{"formula": "CaPdSeO6", "sg": "P312, no. 149", "xc": "DFT-PBEsol", "me* [m0]": 2.78}
{"formula": "Ba2Cu2HfS5", "sg": "C2/m", "xc": "DFT-HSE06", "me* [m0]": 0.48}
{"formula": "Ca5MgS6", "sg": "C2/m, no. 12", "xc": "DFT-PBEsol", "remark": "doubtful", "me* [m0]": 0.41}
{"formula": "CaCu3Si3GeO12", "sg": "R-3, no. 148", "xc": "DFT-r2SCAN", "remark": "doubtful", "me* [m0]": 5.99}
{"formula": "Sc4Te3SeCl4", "sg": "Fmm2, no. 42", "xc": "r2SCAN+D3(BJ)", "me* [m0]": 1.26}
{"formula": "ZnHgSe2", "sg": "Cm, no. 8", "xc": "r2SCAN+SOC", "me* [m0]": 0.05}
{"formula": "CsZnAs", "sg": "C2/m, no. 12", "xc": "LDA+U", "me* [m0]": 0.18}
{"formula": "Al3PAs2", "sg": "C2", "xc": "r2SCAN+rVV10", "me* [m0]": 0.30}